{"compound": "Pca2_1 HfO2 (101) slab in vacuum (8 cation layers)", "system": "polar axis c, with 1 × (F⁻ added on the positive face and O replaced by F on the negative face) per 36 Å² cell", "method": "r²SCAN+rVV10", "remark": "not checked against measurements", "average bond length in cation layer 7 from the positive polar surface [Å]": 2.127, "average bond length in cation layer 8 from the positive polar surface [Å]": 2.046}